{"formula": "SiSn(001) surface", "sg": "P4322, no. 95", "case": "7.4-Å-thick slab passivated with hydrogen", "xc": "HSE06", "calculated E_g [eV]": 2.24}
{"formula": "KRhSe2", "sg": "P-3m1", "xc": "PBEsol", "calculated E_g [eV]": 0.75}
{"formula": "Ca2Ir2Al3(100) surface", "sg": "C2/m, no. 12", "case": "9.4 Å thick film", "xc": "r2SCAN", "calculated E_g [eV]": 0.00}
{"formula": "MgZn2SSe2(100) surface", "sg": "I-4m2, no. 119", "case": "4.0 Å thick film", "xc": "HSE03", "calculated E_g [eV]": 3.43}
{"formula": "Rb4SeTe", "sg": "R-3m", "case": "(11-20) surface, 11.6 Å film", "xc": "TM", "calculated E_g [eV]": 1.60}
{"formula": "Ba2ZnAsSb", "sg": "Cmc21", "xc": "HSE06", "calculated E_g [eV]": 0.63}
{"formula": "Hg2SnSiAs4(100) surface", "sg": "I-4, no. 82", "case": "6.0 Å thick film", "xc": "PBEsol", "calculated E_g [eV]": 0.99}
{"formula": "Na4LiI5(100) surface", "sg": "Immm, no. 71", "case": "8.9 Å thick film", "xc": "HSE06", "calculated E_g [eV]": 4.30}
{"formula": "Ge5Si", "sg": "P21, no. 4", "xc": "PBEsol", "calculated E_g [eV]": 0.51}
{"formula": "BaBiS2F(100) surface", "sg": "P4/nmm, no. 129", "case": "6.3 Å thick film", "xc": "HSE06", "calculated E_g [eV]": 0.46}
{"formula": "Ga6P5Sb", "sg": "Cm", "case": "(010) surface, 11.7 Å film", "xc": "HISS", "calculated E_g [eV]": 1.33}
{"formula": "YRhSb", "sg": "F-43m, no. 216", "xc": "N12", "calculated E_g [eV]": 0.00}
{"formula": "Pd8AgGa2", "sg": "C2/m", "case": "(110) surface, 11.4 Å film", "xc": "HSE06", "calculated E_g [eV]": 0.00}
{"formula": "K2HSBr(010) surface", "sg": "P21/m, no. 11", "case": "12.0 Å thick film", "xc": "r2SCAN+D4", "calculated E_g [eV]": 3.72}
{"formula": "BaSr2Mg", "sg": "P4mm, no. 99", "xc": "optB88-vdW", "calculated E_g [eV]": 0.00}
{"formula": "Ti3V3Pt2", "sg": "R32, no. 155", "xc": "HSE06", "calculated E_g [eV]": 0.00}